crystal & case & theory & remark & transition-state energy referenced to the reactants at infinite separation [eV] & increase in TS energy caused by the inhibitor, relative to the uninhibited surface, each at its best site [eV] \\
\hline
non-crystalline HfO$_2$ with 6.7 surface OH groups per square nanometer & reaction O-H* + Hf(NEtMe)4 → O-Hf(NEtMe)3* + HNEtMe (Hf(NEtMe)4 = tetrakis(ethylmethylamido)hafnium) at a full inhibitor layer of bis(dimethylamino)dimethylsilane (bound by SiMe2(NMe2)2 + H* → SiC4H12N* + C2H7N; 1.7 per nm²), slab cell with a surface area of 1.19 nm² & rev-vdW-DF2//r2SCAN+rVV10 & not checked against measurements; a surface atom is drawn up, over an unknown barrier; an unconfirmed saddle; one patch of a glass that a learned potential made & 1.00 & 2.76 \\